The Vac_Ge–H_i center in diamond-cubic Ge (at the measured lattice, charge 0, spin 1/2, about Cs symmetry, nucleus: Ge with 4 Ge at 2.44 to 2.49 Å, 5.89 Å from the atom with the most spin, mean of 2 alike) was studied in DFT-HSE06 (remark: probably depends on the cell's size; sensitive to the k-mesh; rough, as it's sensitive to the k-mesh; the isotropic part lacks core polarization), where its isotropic ⁷³Ge hyperfine coupling a equals -9.18 MHz and its axial ⁷³Ge hyperfine coupling b (A∥ = a + 2b) equals -2.13 MHz.